Simulation summary

With r2SCAN meta-GGA, we obtain for an O atom (bonded to 1 In, 1 Ga and 1 Zn; 3.41 Å from the defect) at an O vacancy holding one H (charge -1; as H on metal; the missing O was bonded to 2 In and 1 Ga; nearest metals Ga at 1.6 Å, In at 2.3 Å, Ga at 3.3 Å, In at 3.6 Å and In at 3.7 Å) in low-density amorphous InGaZnO4 (4.75 g/cm³) (remark: such values missed their lab check; a learned potential made the glass; metals trap two of the electrons, and in HSE06 such forms are almost never as stable as charge +1) a ¹⁷O quadrupole coupling constant (C_Q) of 4.79 MHz and an electric field gradient asymmetry parameter of 0.52.